rhombohedral Zr5Al6C9 (R-3m) by DFT-r2SCAN => formation energy -0.65 eV per atom